Computed values

[r2SCAN+rVV10] KNi3S3 [P63/m, hexagonal]: ω_p (E ∥ b) = 0.44 eV, plasma frequency along the c axis = 4.13 eV, maximum plasma frequency over all directions = 4.13 eV